transition-state theory on r2SCAN+rVV10 gives the etch step (*Si)3Si• + SF6(g) → (*Si)3SiF + SF5(g) (the dangling bond taking F from SF6) on H-terminated Si(111) (one H per surface Si atom) (simulation cell of 1.15 nm²) (remark: this method missed its lab check on barriers; semilocal DFT tends to lower or remove radicals' barriers) a log10(r/s⁻¹) for barrier crossing per vacant site from the gas at 1 Torr and 25 °C of 1.2, a log10(r/s⁻¹) for barrier crossing per vacant site from the gas at 1 Torr and 250 °C of 2.3, a log10(r/s⁻¹) for barrier crossing per vacant site from the gas at 1 Torr and 600 °C of 3.1, a log₁₀[k(25 °C)/s⁻¹] for reaction from the adsorbed complex of 8.9 and a log₁₀[k(250 °C)/s⁻¹] for reaction from the adsorbed complex of 10.9.

DFT (r2SCAN) predicts that chromium hopping between interstitial positions in low quartz (silica) (path: the lowest for long-range travel along one line, charge +2) (remark: the supercell may bias an open shell's anisotropy; not checked against measurements) has a biaxial strain sensitivity of the activation energy for migration, (001) plane, tension positive of -23 meV/%, a min. dE_m/dε over orientations (uniaxial stress ∥ [100], tensile ε > 0) of -24 meV/% and a (∂Em/∂ε)_max over orientations, uniaxial stress along [100], tension positive of -1 meV/%.

scalar-relativistic r2SCAN predicts that a pair of neutral Ne and Mn atoms in vacuum (lowest state identified, spin-unrestricted SCF) has a spin-squared expectation value ⟨S²⟩ at 0.4 Å of 0.77, a spin-squared expectation value ⟨S²⟩ at 0.45 Å of 3.75, a spin-squared expectation value ⟨S²⟩ at 0.5 Å of 3.75, a spin-squared expectation value ⟨S²⟩ at 0.6 Å of 3.75, a spin-squared expectation value ⟨S²⟩ at 0.7 Å of 3.76 and a spin-squared expectation value ⟨S²⟩ at 0.8 Å of 3.76.

B3LYP-D4/C-PCM predicts that the intermediate in the aqueous cleavage of the Si-O bond of Si(CH3)-O at a corner of the cage Si4O6, whose other corners bear H (a cluster model of a low-k organosilicate) by HF (3 further explicit waters, etchant at 1 mol/L, associative path; at this point: adduct) has a Si–O distance to the leaving group of 1.720 Å, a Si-F bond length (entering group) of 1.802 Å and an angle between the newly formed bond and the leaving-group bond of 88 deg.

r2SCAN-D4//ωB97X-D3(BJ) predicts that the gas-phase dissociative electron attachment e⁻ + SbH2(OEt) → SbH(OEt) + H⁻ (remark: not checked against measurements) has a minimum energy thermochemically required for the reaction at 0 K of 1.99 eV.

DD-RSH-CAM predicts that a rhodium dopant on a gallium site in CuAu-ordered AlGaAs₂ [P-4m2, #115] (ordered phase of the alloy) has a r_min(Rh–As), charge state q = -1 of 2.45 Å, a displacement of Rh from the lattice site in charge state -1 of 0.02 Å, a r_min(Rh–As), charge state q = -2 of 2.44 Å and a displacement of Rh from the lattice site in charge state -2 of 0.15 Å.

DFT (r2SCAN) gives an O atom (neighbours Ga at 1.84 Å (which has 5 O), Ga at 1.89 Å (3 O), Zn at 1.97 Å (5 O); 3.1 Å from the defect) at an O vacancy holding one H (charge 0; as H on metal; the missing O was bonded to 2 Ga and 1 Zn; nearest metals Ga at 1.9 Å, Ga at 2.0 Å, Zn at 2.3 Å, Ga at 3.2 Å and Ga at 3.3 Å) in a-Ga-Zn-O (cation ratio Ga:Zn = 5:1) (remark: a learned potential made the glass; it may ionize in a larger cell; this form is never the stable one in HSE06) a s-orbital spin population in the atom's PAW sphere of 0.007 electrons and an atomic p spin population (PAW sphere) of 0.047 electrons.

optB88-vdW//rev-vdW-DF2 gives the reaction SiBr2I2* → SiBrI2* + Br* on Si-terminated C54-TiSi2(111) (remark: not checked against measurements) a reaction energy at infinite separation of the adsorbed species of -1.04 eV.

rev-vdW-DF2 gives SiClN(C(CH₃)(NCH(CH₃)₂))(CH(CH₃)₂)* decomposition to SiCl* and iPr-amd* on CoSi(100) with Co/Si termination (iPr-amd: N,N'-diisopropylacetamidinate) (remark: not checked against measurements) a reaction energy at infinite separation of the adsorbed species of -0.34 eV.

HISS predicts that one added water molecule (whole or as two hydroxyls) in amorphous InGaZnO4 of low density (4.75 g/cm³) (at a site beside a void where it rests at charge 0 as two hydroxyls, with O bonded to Zn at 2.08 Å, In at 2.22 Å, Zn at 2.23 Å, and O bonded to Zn at 2.01 Å, In at 2.36 Å, In at 2.37 Å, Fermi level at the conduction band minimum, against water vapour) (remark: a learned potential made the glass; not checked against measurements, and a related check on crystals missed; without dispersion; one site in one model) has a formation energy in charge state 0 of -1.54 eV.

HSE06 on r2SCAN geometries predicts that an H atom (of a hydroxyl; nearest O at 0.981 and 2.01 Å; its O has In at 2.17 Å (which has 6 O), In at 2.19 Å (5 O)) at interstitial H (charge -1; as a hydroxyl; nearest metals In at 2.6 Å, In at 2.7 Å, In at 3.0 Å, In at 3.0 Å and In at 3.1 Å) in amorphous oxide with a metal composition of In:Ga:Zn = 3:1:2 (remark: such values missed their lab check, which had only other elements; a learned potential made the glass; the structure isn't a minimum in HSE06; it may ionize in a larger cell; metals trap two of the electrons, and in HSE06 such forms are almost never as stable as charge +1; includes a lasting rearrangement of the glass) has an electric quadrupole coupling constant C_Q of the ²H nucleus of 0.251 MHz and a quadrupole asymmetry parameter η of 0.03.

DFT (r2SCAN) predicts that an unsupported 0.72-nm-thick nanosheet with (0001) faces, made of hexagonal tantalum nitride (TaN) [P-6m2, #187] (5 atomic layers, Ta-terminated on both sides, ordered N adlayer of 6.7 atoms/nm² on the top surface, T = 300 K, transport along [1-100]) (remark: not checked against measurements) has a ballistic conductance per width G/W at -0.2 eV relative to the Fermi level of 7.26 G₀/nm, a ballistic conductance per width G/W at -0.1 eV relative to the Fermi level of 6.97 G₀/nm, a ballistic conductance per width G/W at +0.1 eV relative to the Fermi level of 6.00 G₀/nm and a ballistic conductance per width G/W at +0.2 eV relative to the Fermi level of 5.67 G₀/nm.

scalar-relativistic r2SCAN predicts that a pair of neutral He and Ne atoms in vacuum (lowest state identified, spin-unrestricted SCF) has a net number of unpaired spins at a separation of 0.05 Å of 0.00, a net number of unpaired spins at a separation of 0.07 Å of 0.00, a net number of unpaired spins at a separation of 0.1 Å of 0.00, a net number of unpaired spins at a separation of 0.125 Å of 0.00, a net number of unpaired spins at a separation of 0.15 Å of 0.00 and a net number of unpaired spins at a separation of 0.2 Å of 0.00.

r2SCAN+rVV10 predicts that an isolated Gd adatom on Ag(111) (remark: this method missed its lab check on metal adatoms) has an adsorption energy relative to the free atom (negative = bound) of -3.222 eV.

r2SCAN+rVV10 predicts that a surface Hf atom (bonded to 6 O, and to O of the adsorbate; 1.6 Å below the adsorbate-free surface's top heavy atom; one of 2 alike) beside the adsorbed product of the step O-MoO2Cl* + H2O → O-MoO2(OH)* + HCl (earlier: MoO2Cl2 binds at O-H and loses Cl as HCl) on monoclinic HfO₂(-111) hydroxylated to 2.3 bridged and 2.3 terminal OH groups/nm² (adsorption density 0.76 nm⁻²) (remark: the product may have lower forms) has a distance from Hf to its nearest bonded O neighbour of 2.02 Å, a longest Hf-O bond distance of 2.23 Å and a substrate–adsorbate bond distance d(Hf–O) of 2.16 Å.

DFT (r2SCAN) gives zinc blende AlN co-doped with 8.33% Zn and 8.33% Si on the cation sites (fully relaxed, single Al₄₀Zn₄Si₄N₄₈ SQS) (remark: not checked against measurements) a cell length a of 4.369 Å.